DFT results

Q: What does RPBE on rescaled r²SCAN geometries give for a freestanding (110) thin film (t = 1.3 nm) of ScAl3 (Pm-3m, no. 221) (thickness 9 atomic layers, two Al-terminated surfaces, plus an ordered top-side F adlayer, areal density 4.2 at./nm²) (remark: not checked against measurements)?
A: The adsorption energy per F atom (against ½ F2, negative if bound, without zero-point energy) is -4.24 eV.

Task: estimate the PBEsol on rescaled r²SCAN geometries result for a freestanding (110) thin film (t = 1.12 nm) of W (Im-3m, no. 229) (5 atomic planes, ordered array of 7 F adatoms per nm² on the upper surface) (remark: not checked against measurements).
Answer: adsorption energy per F atom (against ½ F2, negative if bound, without zero-point energy) -3.94 eV